Simulation summary

Formula & Case & Theory & Remark & Result \\
\hline
wurtzite cuprous iodide & under uniaxial strain of +2% in the [0001] direction & PBE & - & lowest optical-branch frequency at the BZ center (negative for an imaginary mode) 42.37 cm⁻¹ \\
cerium tritelluride & atomically thin sheet, +2% in-plane biaxial strain & r2SCAN+rVV10 & doubtful & DOS within ~0.2 eV of E_F 0.471 states/eV per atom; near-E_F spin polarization 55.52 % \\